DFT results

hybrid DFT (HSE06) run on ScAlCO [P3m1] finished: limited density-of-states mass m_d for electrons with the HSE06 hybrid functional = 1.77 m_0